Compound	Case	Theory	Remark	Shortest Ni–Si bond length [Å]	d_max(Ni–Si) [Å]	Bond length between surface Ni and adsorbate Cl [Å]
bare, unpassivated NiSi(010) (space group No. 62, Pnma setting, b shortest)	surface Ni atom (bonded to 4 Si, and to Cl of the adsorbate; 0.2 Å above the adsorbate-free surface's top heavy atom) beside reacted TaCl5 (split into Cl3Ta (on Ni and Si) and 2 × Cl (on Si)), surface coverage 0.89 nm⁻²	r2SCAN+rVV10	the thin slab distorts; the surface is metastable, as it has a lower form; other products may be lower	2.26	2.37	2.40